Crystal & Space group & Functional & Result \\
\hline
RbPuMo$_2$O$_8$ & P-3m1 & r2SCAN & density of states effective mass for electrons 7.6 mₑ; N$_C$ (300 K) 5.3e+20 cm⁻³; gap to the next-higher conduction band in the same spin channel 0.00 eV; opposite-spin CB edge relative to the overall CB minimum 0.40 eV; m*$_{DOS}$,h 26 mₑ; effective density of states at the valence band edge at 300 K 3.4e+21 cm⁻³ \\
C2H8AgAsF6N2 & Pnma & r2SCAN+rVV10 & density of states effective mass for electrons 2.6 mₑ; N$_C$ (300 K) 1e+20 cm⁻³; energy offset of the second conduction band from the first 0.07 eV; m$_h$ 5.1 mₑ; m*$_{DOS}$,h 6.0 mₑ; effective density of states at the valence band edge at 300 K 3.7e+20 cm⁻³ \\
Ge$_7$Si$_9$ & P1 & r2SCAN & density of states effective mass for electrons 1.1 mₑ; N$_C$ (300 K) 2.8e+19 cm⁻³; energy offset of the second conduction band from the first 0.01 eV; m$_h$ 0.28 mₑ; m*$_{DOS}$,h 0.81 mₑ; effective density of states at the valence band edge at 300 K 1.8e+19 cm⁻³ \\
FrZnCrF$_6$ & Imma & r2SCAN+U & density of states effective mass for electrons 6.5 mₑ; N$_C$ (300 K) 4.1e+20 cm⁻³; gap to the next-higher conduction band in the same spin channel 0.55 eV; m$_h$ 17 mₑ; m*$_{DOS}$,h 13 mₑ; effective density of states at the valence band edge at 300 K 1.2e+21 cm⁻³ \\